Simulation summary

Compound & Method & Remark & E$_{ad}$, free-atom reference (negative for exothermic adsorption) [eV] \\
\hline
single W adatom on Ru(0001) with Zr in a quarter of its top layer & RPBE & the same calculation in r2SCAN+rVV10 missed its lab check on metal adatoms; the added element's arrangement is assumed & -6.886 \\